Computed values

## AlAs2In2P (space group P3m1)
HSEsol results
calculated band-gap energy: 1.04 eV

## MoS4Ta (space group P-6m2), In-for-Mo substitution (In_Mo), 1 of 4 replaced
PBE+D3(BJ) results
density of states within about 0.4 eV of the Fermi energy: 0.582 states/eV per atom

## As3BiNi4(100) surface (space group Imm2), d_slab = 3.7 Å
LDA results
work function Φ: 4.56 eV

## zincblende GeSi(110) surface, 9.9 Å slab, dangling bonds saturated with H
r2SCANh results
calculated minimum direct energy gap: 1.806 eV

## rocksalt barium monotelluride(110) surface (space group Fm-3m), d_slab = 12.5 Å
HSE06@PBE results
calculated band-gap energy: 1.97 eV

## half-Heusler lithium zinc nitride(110) surface, d_slab = 7.0 Å
GGA-PBE results
surface formation energy: 0.90 J/m²

## Ge2Si(11-20) surface (space group P3m1), 7.9 Å slab, dangling bonds saturated with H
GGA-PBEsol results
E_surf with the bulk solid and H2 molecules as reference states: 0.286 J/m²

## GaBN2 (space group R3m), (11-20) surface, 5.8 Å film
HSE06@PBE results
E_vac − E_CBM: 2.89 eV